Calculated properties

We ran DFT-r2SCAN on NaCoSnO4 (space group P3) and found that its theoretical minimum direct energy gap is 1.81 eV.